Calculated properties

Crystal & Case & Functional & Remark & Base-10 logarithm of the equilibrium fractional coverage of the intact adsorbate at 250 °C, without reactions \\
\hline
amorphous HfO2 with 6.7 OH per nm² & dimethylbis(methylcyclopentadienyl)hafnium adsorbed on a full inhibitor layer of acetylacetone (enol) (bound by Hacac + OH* → C5H7O2* + H2O; 3.3 per nm²), less one molecule per cell,, 1.19 nm² cell, gas at 10 Pa & transition-state theory on r²SCAN+rVV10 & not checked against measurements; one patch of a glass that a learned potential made; with estimated vibrations & -8.7 \\
clean Cu(111) surface & (cyclopentadienyl)tris(dimethylamido)hafnium adsorbed on a full inhibitor layer of octylphosphonic acid (bound by OctPO3H2 → PC8H18O3* + ½ H2; 5.4 per nm²), less one molecule per cell,, 1.48 nm² cell, gas at 10 Pa & transition-state theory on r²SCAN+rVV10 & not checked against measurements; the reference layer relaxed to a lower form; with estimated vibrations & -10.3 \\